Simulation summary

Li2O6TiW in P4/m (lattice fixed to that of Li2SnWO6) was studied in PBEsol (remark: doubtful), where its hole conductivity effective mass (directional harmonic mean) equals 1.803 m_0.
Within PBE, Se3TeZn4 in Cm is found to have a hole conductivity effective mass (directional harmonic mean) of 0.258 m_0.
CuNbO3 in R3c was studied in PBEsol, where its hole conductivity effective mass (directional harmonic mean) equals 2.177 m_0 and its maximum zone-centre phonon frequency ω_max of the modelled cell equals 785.3 cm-1.
Br8CdNa6 in Fm-3m was studied in r2SCAN+D3(BJ) (remark: doubtful), where its hole conductivity effective mass (directional harmonic mean) equals 1.702 m_0.